Simulation summary

Formula	Space group	Method	Hyperbolic bandwidth [eV]	Mean ε2 over 800–2500 nm (interband only, no Drude term)
ScCa	P4/nmm, No. 129	DFT-r2SCAN	0.00	35
LaMgGa	Pnma	DFT-r2SCAN	0.00	41
ordered Ba0.25Sr0.75Al2	P3m1, No. 156	DFT-r2SCAN	0.00	42
AlMgCa3	Cmcm, No. 63	DFT-r2SCAN	0.00	33
CaCu4Al2	I4/mmm	DFT-r2SCAN	0.00	40
Sn2In9Sr3	Immm, No. 71	DFT-r2SCAN	0.00	53
Al5ZnRh4	P4/mmm, No. 123	DFT-r2SCAN	0.00	33
Zn3AuAg	Cmcm, No. 63	DFT-r2SCAN	0.00	58
Al13Au9Ca4	P-6m2, No. 187	DFT-r2SCAN	0.00	57
Ga2Au3Ca2	Cmcm, No. 63	DFT-r2SCAN	0.00	41
Mo3Ta	Imma, No. 74	DFT-r2SCAN	0.00	45
YNi2AsN	Cmcm	DFT-r2SCAN	0.00	24
PtSbTe4	P2/m, No. 10	r2SCAN+rVV10	0.00	40
ZnTi4GeN2	P-6m2, No. 187	DFT-r2SCAN	0.00	45
CaHfZn	P4/nmm	DFT-r2SCAN	0.00	26
Zr3SbN	Cmcm, No. 63	DFT-r2SCAN	0.00	36
CaNi2Ge	P63/mmc	DFT-r2SCAN	0.68	9.4
Pd4Ca2Sb3	Cmce, No. 64	DFT-r2SCAN	0.00	39
Al11RhMg	C2/m, No. 12	DFT-r2SCAN	0.00	92
ScNi2In	P63/mmc	DFT-r2SCAN	0.00	29
AuAg2Mg4Ba	R-3m, No. 166	DFT-r2SCAN	0.00	39
RhCrNb6	I4/mmm, No. 139	DFT-r2SCAN	0.00	67
Bi2AgPd2	Immm, No. 71	DFT-r2SCAN	0.00	38
Ca2Cu3GaAl4	P-4m2	DFT-r2SCAN	0.00	30